Computed values

Task: estimate the hybrid DFT (HSE06) result for an O vacancy decorated with NH near the interface of amorphous Al2O3 on amorphous InGaZnO4 (1.5 angstroms inside the InGaZnO4 (amorphous) from interface 1) (remark: one site in one model; this method missed its lab check).
Answer: isotropic N-14 hyperfine coupling constant of the atom with the largest spin density, charge state +3 22.7 MHz

Q: What does hybrid DFT (HSE06) give for an O vacancy with 2 N in place of 2 O beside it near the interface of amorphous HfO2 on amorphous InGaZn4O7 (0.2 Å into the amorphous HfO2 from interface 1) (remark: one site in one model; the defect moves or rebonds away from this site; this method missed its lab check)?
A: The isotropic N-14 hyperfine coupling constant of the atom with the largest spin density, charge state +1 is 29.3 MHz.

Q: What does hybrid DFT (HSE06) give for an O vacancy with added N near the interface of amorphous Al2O3 on amorphous In3GaZn2O8 (0.4 Å into the amorphous Al2O3 from interface 1) (remark: one site in one model; this method missed its lab check)?
A: The isotropic N-14 hyperfine coupling constant of the atom with the largest spin density, charge state +2 is 30.4 MHz.